First-principles data

When the aqueous cleavage of the Ti-N bond of Ti(OOH)(OH)2-NHTi(OH)3 (a cluster model of titanium nitride in peroxide) by HO2⁻ (keeping its O-O bond) (3 further explicit waters, etchant at 1 mol/L, a path on which the metal first binds the new group) is calculated with r2SCAN-D4/SMD//B3LYP-D4 (remark: this method missed its lab check; includes the metal's uptake of water; the metal may hold too few waters; forms with a further bridge, which can be much lower, were left out), the ΔGRC relative to isolated reactants (T = 25 °C) is -36.6 kJ mol⁻¹, the free energy of intermediate 1 (bond not yet cleaved, new ligand other than water bound to the metal) at 25 °C with respect to the separated reactants is -31.8 kJ mol⁻¹, the TS2 free energy vs. free reactants (2 H transfers, 25 °C) is -14.7 kJ mol⁻¹, the G_rel of intermediate 2 after coordination of a new non-water ligand to the metal and before bond cleavage (25 °C, reference: separated reactants) is -57.5 kJ mol⁻¹, the Gibbs free energy change from the separate reactants to transition state 3 (forming the Ti–O bond and transferring H) at 25 °C is -52.5 kJ mol⁻¹ and the free energy of intermediate 3 with respect to the isolated reactants at 25 °C (bond not yet cleaved, metal bearing a new group other than water) is -73.9 kJ mol⁻¹.

When Y substituting for Zr in a TiN(001)/monoclinic ZrO2(010)/TiN(001) stack carrying 5.5 extra O atoms per nm² (2.9 Å from the electrode's outer plane at interface 1, at a site bonded to 7 O, 9.2×10¹³ per cm²) is calculated with r²SCAN (remark: one site in one model; only its sign was checked against measurements), the electron barrier shift (positive for an increase in effective work function) is 0.12 eV.

When SiH2I2 on unpassivated, bare Ir(111) (coverage 0.98 per nm², intact) is calculated with vdW-DF2 (remark: the same calculation in r2SCAN+rVV10 missed its lab check; at best metastable, as a reacted form is lower in r2SCAN+rVV10), the electronic adsorption energy ΔE_ads, exothermic negative is -0.58 eV.

When the reaction AlMe3 → C3H8Al* + H* (by C-H scission; AlMe3 = trimethylaluminium) on clean W(110) (1.13 nm² cell, gas at 10 Pa) is calculated with transition-state theory on rev-vdW-DF2//r2SCAN+rVV10 (remark: this method missed its lab check on sticking probabilities; a lower path may exist; with estimated vibrations), the log10 of the site-normalised net rate (s⁻¹) at 150 °C, parallel reactions not considered is 4.5, the log10 of the site-normalised net rate (s⁻¹) at 250 °C, parallel reactions not considered is 4.4, the log10 of the site-normalised net rate (s⁻¹) at 350 °C, parallel reactions not considered is 4.4 and the log10 of the site-normalised net rate (s⁻¹) at 450 °C, parallel reactions not considered is 4.4.

We ran r2SCAN+rVV10 on the reaction Hf-N + HF → Hf-F + H-N of one molecule with one Hf-N bond in glassy Hf2Si2O5N2 (at one 2.33 Å bond picked for a low transition state, with the attacked Hf bonded to 3 N and 2 O, and the leaving N to 2 Si and 2 Hf at angles of 85°, 87° and 141° to the bond, in the product) (remark: a learned potential made the glass; other bonds change too; the molecule falls apart with no barrier; the attacked bond doesn't fully break) and found that its leaving-group distance d(Hf–N_lg) at the attacked Hf is 2.51 Å, its interatomic distance from the attacked Hf center to the F of the reacting molecule is 2.19 Å, its internuclear distance r from the transferred H to the F of the attacking molecule is 1.71 Å and its leaving N–transferred H separation is 1.03 Å.

We ran r2SCAN + T-matrix and Boltzmann transport on an As_N center in cubic BN (charge +2, no free-carrier scattering, 1e20 defects/cm³) (remark: this method missed its lab check on dopants that give free carriers; the defect's scattering is probably a little low; rough, as its electronic state depends on the k-points; the force constants are rough) and found that its lattice thermal conductivity at room temperature with defect scattering from force-constant changes only is 267 W/m-K.

When the gas-phase dissociative ionization e⁻ + AlMe2(dmp) → AlMe2⁺ + dmp + 2 e⁻ (dmp: 3-dimethylaminopropyl) is calculated with B2GP-PLYP-D3(BJ)//ωB97X-D3(BJ) (remark: not checked against measurements), the thermodynamic threshold (T = 0 K) is 10.46 eV.

We ran a collision-limit estimate on r2SCAN-D4//PBE0-D3(BJ) with Lindemann falloff on the gas-phase reaction Hf(N(CH3)2)3Cp → Hf(N(CH3)2)2(CH3N)Cp + CH3 (remark: not checked against measurements) and found that its common logarithm of an upper bound to k in s⁻¹ at 300 °C, N2 bath gas at 100 Pa is -7.0.

When a suspended 3-cation-layer-thick TiO2 membrane cut parallel to the (001) plane of anatase (I41/amd) (bare) is calculated with LDA on r2SCAN+rVV10 geometries (remark: not checked against measurements), the surface energy γ (mean of both faces) is 1.33 J/m² and the absolute electrostatic potential energy difference between the vacuum regions on either side of the slab is 0.00 eV.

We ran RPBE + dilute-defect thermodynamics on a Si_i center in TaSi2 in P6222 (remark: not checked against measurements) and found that its low-temperature effective formation energy at exact stoichiometry is 4.04 eV.

When the reaction O-H* + AlMe3 → O-AlMe2* + CH4 (AlMe3 = trimethylaluminium) at a full inhibitor layer of acetic acid (bound by AcOH + OH* → C2H3O2* + H2O; 5.4 per nm²), less one molecule per cell, on amorphous Al2O3 with 7.2 OH/nm² (1.11 nm² cell, gas at 10 Pa) is calculated with transition-state theory on rev-vdW-DF2//r2SCAN+rVV10 (remark: not checked against measurements; an unconfirmed saddle; one patch of a glass that a learned potential made; the reference layer relaxed to a lower form; the slab has a lower form; with estimated vibrations), the log10 of the site-normalised net rate (s⁻¹) at 150 °C, parallel reactions not considered is 1.1, the log10 of the site-normalised net rate (s⁻¹) at 250 °C, parallel reactions not considered is 0.6 and the log10 of the site-normalised net rate (s⁻¹) at 350 °C, parallel reactions not considered is 0.2.

When the reaction CH3CHO* → CH3CO* + H* on Ni-terminated δ-Ni2Si(100) (axes b < a < c) is calculated with rev-vdW-DF2 (remark: this method missed its lab check), the ETS − EIS, with the adsorbed reactant as initial state is 0.15 eV and the ETS − E(gas-phase reactant) is -0.80 eV.

We ran LAK on r2SCAN geometries on an O atom (bonded to 3 In and 1 Ga; 3.95 Å from the defect) at interstitial H (charge -1; as H on metal; nearest metals In at 1.8 Å, In at 1.9 Å, Ga at 3.1 Å, In at 3.2 Å and In at 3.4 Å) in In-Ga-O in the amorphous phase (In:Ga at. ratio 3:1) (remark: such values missed their lab check; a learned potential made the glass; usually not the lowest form at this charge; includes a lasting rearrangement of the glass) and found that its nuclear quadrupole coupling constant C_Q of ¹⁷O is 2.46 MHz.

When HF-treated ZnO(10-10) (wurtzite, bare before treatment, 0.7 molecules adsorbed per nm²) (1.34 nm² cell) is calculated with r2SCAN+rVV10 (remark: from a provisional projection), the mean ICOHP per F-Zn bond, added F with 2 Zn neighbors is -1.49 eV and the ⟨ICOBI⟩(F–Zn), added F, CN_Zn = 2 is 0.18.

When a Si atom (bonded to 4 O at 1.60 to 1.64 Å; 4.5 Å from the defect's centre; 1.8 Å into the amorphous SiO2 from the SiO2/HfO2 interface nearest the channel's upper face) at interstitial H (charge +1; 1.3 Å into the amorphous SiO2 from the Si/SiO2 interface at the channel's upper face) in a stack of HfO2/SiO2 gate stack on Si(001) is calculated with PBEsol ΔSCF on HSE06 geometries (remark: atoms' shifts narrowly missed their lab check; one small model of the interface; the frozen core made Si's shifts 12% too large in test molecules; includes this model's interface dipole), the BE(Si 2p) − mean BE(Si 2p inside defect-free Si) is 3.10 eV, the Si 2p ΔBE (initial-state part, ref. mean BE inside the Si without the defect) is 1.10 eV and the Si 2p BE shift due to core-hole screening, relative to the mean line inside the Si in the absence of the defect is 2.00 eV.

When Li on Zn's site next to a vacancy of In in InGaZnO4 in P2/m (with its cations ordered, on the In site with 6 O neighbours at a mean 2.19 Å, net spin 2 μB at charge -2 and 1 μB at charge -3) is calculated with HSE06 + one-dimensional multiphonon theory (remark: one charge is never the lowest (negative U); the pair isn't bound at some charges; from an extrapolated curve; near or past the s-wave limit, so it only shows fast capture; such values missed their lab check badly, and real capture can be far faster), the hole trapping cross-section at room temperature, direct multiphonon mechanism, trap charge -3 before capture is 7e-14 cm², the hole trapping cross-section at 150 K, direct multiphonon mechanism, trap charge -3 before capture is 9.6e-14 cm², the hole trapping cross-section at 450 K, direct multiphonon mechanism, trap charge -3 before capture is 6.1e-14 cm², the Cp (300 K, direct multiphonon capture, defect charge q = -3 before capture) is 5.7e-07 cm³/s and the local Arrhenius activation energy of the cross-section for capturing a hole at charge -3, near 300 K is -0.01 eV.

When the gas-phase reaction Si(NMe2)3(OtBu) → Si(NMe2)3 + OtBu is calculated with a collision-limit estimate on CCSD(T)//PBE0-D3(BJ) (remark: not checked against measurements), the upper bound on log10(k∞/s⁻¹) at 200 °C is -35.7, the upper bound on log10(k∞/s⁻¹) at 300 °C is -25.8 and the upper bound on log10(k∞/s⁻¹) at 400 °C is -18.8.

We ran r²SCAN on an O atom (bonded to 1 Ga and 2 Zn; 3.37 Å from the defect) at interstitial H (charge -1; as a hydroxyl; nearest metals Ga at 2.4 Å, Zn at 2.5 Å, Zn at 2.5 Å, Zn at 2.6 Å and Zn at 3.0 Å) in Ga-Zn-O in the amorphous phase (Ga:Zn at. ratio 1:2) (remark: not checked against measurements; a learned potential made the glass; it may ionize in a larger cell; metals trap two of the electrons, and in HSE06 such forms are almost never as stable as charge +1; without the cell's charged background, about 0.2 eV higher per unit of positive charge; with the core hole its sign may differ) and found that its initial-state ΔBE(O 1s) vs. the O mean in the defect-free film is -0.45 eV and its change in the atom's initial-state O 1s binding energy on introducing the defect is 0.08 eV.

We ran ωB97M-V//ωB97X-D3(BJ) on the gas-phase dissociation CuCl(py) → CuCl + pyridine (py: pyridine) (remark: not checked against measurements) and found that its D_0 is 1.84 eV.

We ran GGA-PBEsol on Al in Fm-3m (under a constant hydrostatic tension of 2 GPa, in tension along [111], other stresses relaxed, stress and strain counted from the hydrostatic state) (remark: not checked against measurements; in r2SCAN an instability sets in before the peak) and found that its theoretical tensile strength, taken at the first true-stress peak is 9.85 GPa and its engineering tensile strain at peak stress is 27.5 %.

We ran HSE06 ΔSCF on r2SCAN+rVV10 geometries on a Si atom (in H5Si2; bonded to 3 H and Si) of reacted Si2H6 (split into H5Si2 (on O) and H (on Si)) on dried a-SiO2 slab with a free OH coverage of 1.4 nm⁻² and strained Si exposed at the surface (coverage 0.69 per nm²) (remark: not checked against measurements; one small patch, and a learned potential made the glass; the surface is metastable, as it has a lower form; other products may be lower) and found that its ΔBE(Si 2p3/2) vs. Si bonded to 3 H and Si in Si2H6(g) is -0.75 eV.

When a nearest-neighbor Si_N–Si_N pair in beta-Si3N4 in P63/m (charge 0, on the N site with 3 Si at 1.73 Å, atom: N with 3 Si at 1.76 Å, 3.1 Å from the defect) is calculated with PBEsol ΔSCF on r2SCAN geometries (remark: such values missed their lab check), the N 1s core-level shift relative to the same site in the perfect crystal is 0.32 eV and the N 1s XPS chemical shift vs. the mean of all nitrogen sites in the defect-free crystal is 0.04 eV.

We ran scalar-relativistic LDA on the Y–Cd pair (neutral atoms, isolated) (lowest electronic state found, spin-unrestricted) (remark: unlike r2SCAN's) and found that its number of excess majority-spin electrons at a distance of 0.4 Å is 1, its number of excess majority-spin electrons at a distance of 0.8 Å is 1, its number of excess majority-spin electrons at a distance of 0.9 Å is 1 and its number of excess majority-spin electrons at a distance of 2.6 Å is 1.

When the gas-phase dissociative electron attachment e⁻ + disilazane → SiH3NH⁻ + SiH3 is calculated with r2SCAN-D4//ωB97X-D3(BJ) (remark: not checked against measurements), the thermodynamic threshold (T = 0 K) is 2.41 eV.